{"formula": "AgCu2VSe4", "sg": "P-42m", "case": "neutral Ag-on-Cu antisite, 32-atom cell", "xc": "HSE06 hybrid DFT", "calculated largest gap near EF [eV]": 1.557, "calculated electronic gap between occupied and empty levels [eV]": 1.557}